Computed values

We ran HSE06 ΔSCF on r²SCAN+rVV10 geometries on a C atom (in C2H5Al; bonded to 2 H, C and Al) of the adsorbed product of the step N-H* + N-AlEt2* → (N)2AlEt* + C2H6 (earlier: AlEt3 monomer binds at N-H and loses Et as C2H6) on AlN(10-10) slab with each top Al terminated by a single NH₂ and each top N by a single H (adsorbate coverage of 1.08 per nm²) (remark: its lab check passed, but had no case like this; the product may have lower forms) and found that its core-level C 1s binding energy (from the vacuum level of the adsorbate-free surface, calibrated to one measured line) is 287.99 eV.
We ran r²SCAN ΔSCF on r²SCAN+rVV10 geometries on a C atom (in C14H17Ru; bonded to 2 H and C, and to 2 Ru of the surface) of the adsorbed product of the step Ru(EtCp)2 → C14H17Ru* + H* (Ru(EtCp)2 dissociates at a C-H bond of an ethyl's CH3) on uncovered (0001) face of ruthenium (adsorbate coverage of 0.99 per nm²) (remark: its lab check passed, but had no case like this; the product may have lower forms) and found that its core-level C 1s binding energy (from the Fermi level, calibrated to one measured line) is 284.24 eV.
When a C atom (bonded to 3 H and Al, and to Ru of the surface) of intact adsorbed AlMe2(OiPr) on bare RuAl(110) (coverage 1.00 per nm²) is calculated with RPBE ΔSCF on r²SCAN+rVV10 geometries (remark: its lab check passed, but had no case like this; at best metastable, as a reacted form is lower), the core-level C 1s binding energy (from the Fermi level, calibrated to one measured line) is 283.72 eV.
We ran HSE06 ΔSCF on r²SCAN+rVV10 geometries on a C atom (in C5H5Ru; bonded to H, 2 C and Ru; one of 5 alike) of the adsorbed product of the step O-H* + RuCp2 → O-Ru(C5H5)* + CpH on hydroxyl-terminated α-Al₂O₃(0001) at a bridging OH coverage of 15.3 nm⁻² (adsorbate coverage of 0.73 per nm²) (remark: its lab check passed, but had no case like this; the product may have lower forms) and found that its core-level C 1s binding energy (from the vacuum level of the adsorbate-free surface, calibrated to one measured line) is 288.80 eV.